Calculated properties

formula & space group & functional & calculated energy gap [eV] \\
\hline
hexagonal AgAl$_2$B$_6$ & P6/mmm & HSE12s+SOC & 0.00 \\